Simulation summary

| crystal | symmetry | system | functional | remark | result |
|---|---|---|---|---|---|
| MnO | - | slab cut parallel to the (001) plane, about 11 Å thick, with Ni for the outermost Mn | DFT-PBE | - | density of electronic states g(E) within roughly 0.2 eV on either side of the Fermi level 0.712 states/eV per atom; near-E_F spin polarization -39.33 % |
| CoNiSi4 | I41/amd, tetragonal | (110) surface, 7.6 Å film | DFT (r2SCAN) | doubtful: it includes the strain energy of another functional's geometry | surface formation energy 1.76 J/m² |
| rock-salt ScSb | Fm-3m | - | RPBE | - | density of electronic states g(E) within roughly 0.2 eV on either side of the Fermi level 0.179 states/eV per atom; Fermi velocity averaged over the Fermi surface 6.668 10⁵ m/s |
| BaSnF4 | P4/nmm, tetragonal | ultrathin sheet, 2 layers | DFT (LDA) | - | calculated minimum direct band gap 3.356 eV |